{"formula": "hexagonal NbScSe2Te2", "sg": "No. 187", "xc": "rev-vdW-DF2", "N(E) within ~0.2 eV of EF [states/eV per atom]": 1.009}
{"formula": "orthorhombic Cu2AgCo", "sg": "No. 25", "case": "-0.8% axial strain in the [001] direction", "xc": "DFT (PBEsol)", "net spin moment [μ_B/atom]": 0.39}
{"formula": "cubic strontium dichloride", "case": "under +0.75% shear between [110] and [001]", "xc": "DFT (PBE)", "remark": "without LO-TO splitting", "ω_max(Γ) [cm^-1]": 172}
{"formula": "monoclinic Ni4Pd2Co3Fe3", "sg": "No. 8", "case": "+3.6% strain along [100], no Poisson relaxation", "xc": "EAM (force field)", "E_strained − E_unstrained [meV per atom]": 10.73, "uniaxial normal stress (compression negative) [GPa]": 7.626}
{"formula": "tetragonal Pd2ThSi2", "sg": "No. 139", "case": "+1.6% (001) biaxial strain", "xc": "AM05", "N(E) within ~0.2 eV of EF [states/eV per atom]": 0.434, "E_strained − E_unstrained [meV per atom]": 5.538, "mean in-plane stress (negative in compression) [GPa]": 2.954}
{"formula": "wurtzite carborundum", "xc": "GW (G₀W₀@PBE)", "calculated electronic band gap [eV]": 3.14, "measured": "band gap = 3.33 eV (2H, indirect, exciton gap)"}
{"formula": "orthorhombic Mo2WNbS8", "sg": "No. 25", "case": "under +3% shear between [100] and [001]", "xc": "r²SCAN+D3(BJ)", "N(E) within ~0.4 eV of EF [states/eV per atom]": 0.270, "E_strained − E_unstrained [meV per atom]": 4.113, "tangential stress [GPa]": 2.458}
{"formula": "rhombohedral HfAl2CaO6", "sg": "No. 155", "xc": "DFT (PBEsol)", "calculated electronic band gap [eV]": 3.85}
{"formula": "orthorhombic Zn3S2Se", "sg": "No. 44", "case": "(010) plane strained biaxially by -3%, remaining dimensions unchanged", "xc": "MACE-MPA-0 (machine-learned potential)", "E_strained − E_unstrained [meV per atom]": 20.08, "mean in-plane stress (negative in compression) [GPa]": -5.378}
{"formula": "tetragonal sodium iron arsenide (NaFeAs)", "sg": "No. 129", "case": "+2% strain along [001], no Poisson relaxation", "xc": "DFT (PBE)", "remark": "doubtful", "minimum optical phonon frequency ω_min at the Γ point (imaginary modes negative) [cm^-1]": 137.3}
{"formula": "PtHfSSe3", "case": "ultrathin sheet", "xc": "DFT-LDA", "remark": "doubtful", "ionization energy [eV]": 5.61}
{"formula": "Ga4P2AsSb", "sg": "Amm2", "case": "+1.5% uniaxial strain along [100]", "xc": "r2SCAN meta-GGA", "calculated electronic band gap [eV]": 0.51}